Calculations on Sc at the coherent twin boundary of a Σ3 (111)[1-10] symmetric tilt bicrystal of fcc Cu (replacing Cu, 1.51 solute atoms per nm²) with LAK + Landauer transport (remark: the same calculation in r2SCAN missed its lab check on pure metals' clean boundaries; the solute hardly binds there; the solute's site lies off the boundary plane; may not be converged) yield an additional specific resistance due to the solute of 0.124 fΩ m², a resistance-area product of 0.149 fΩ m², a ⟨R⟩, average electron reflection probability of 14.3 % and an areal Landauer conductance of 0.9561 ×10¹⁵ S/m².
With r2SCAN + Landauer transport, we obtain for H_i in bcc Mo at the asymmetric Σ75 GB (3 -4 0)/(2 -11 10), 52.2° (MLIP stability rank 148/210 (rank 1 most stable), solute coverage 0.67 atoms/nm²) (remark: this method missed its lab check on pure metals' clean boundaries) an additional specific resistance due to the solute of 0.001 fΩ m², a resistance-area product of 0.945 fΩ m², an average reflection probability R for electrons incident from the (3 -4 0) grain of 53.0 %, an average reflection probability R for electrons incident from the (2 -11 10) grain of 52.3 % and an areal Landauer conductance of 0.5573 ×10¹⁵ S/m².
Calculations on Mn substituting for Cu at the Σ5 (310)[001] symmetric tilt grain boundary in θ-CuAl2 (with 2.2 solute atoms per square nanometre) with r2SCAN + Landauer transport (remark: this method missed its lab check on pure metals' clean boundaries; may include another fault beside the boundary; the solute hardly binds there; the solute's site lies off the boundary plane; the functionals differ widely on the added resistance; what a magnetic solute adds depends strongly on the functional; the functionals differ on the solute's moment; may not be converged) yield an additional specific resistance due to the solute of 0.194 fΩ m², a resistance-area product of 0.697 fΩ m², a ⟨R⟩, average electron reflection probability of 39.2 % and an areal Landauer conductance of 0.5621 ×10¹⁵ S/m².
With r2SCAN + Landauer transport, we obtain for Ta at the Σ5 (310)[001] symmetric tilt grain boundary in bcc W (substituting for W, 6.3 solute atoms per nm²) (remark: this method missed its lab check on pure metals' clean boundaries; may not be converged) an additional specific resistance due to the solute of 0.28 fΩ m², a resistance-area product of 1.41 fΩ m², a ⟨R⟩, average electron reflection probability of 55.1 % and an areal Landauer conductance of 0.3906 ×10¹⁵ S/m².
With PBEsol + Landauer transport, we obtain for W substituting for Ru at the Σ9 (221)[1-10] symmetric tilt grain boundary in CsCl-type RuAl (1.25 solute atoms per nm²) (remark: the same calculation in r2SCAN missed its lab check on pure metals' clean boundaries; may not be converged) an additional specific resistance due to the solute of 0.303 fΩ m², a resistance-area product of 1.12 fΩ m², a ⟨R⟩, average electron reflection probability of 60.7 % and an areal Landauer conductance of 0.5411 ×10¹⁵ S/m².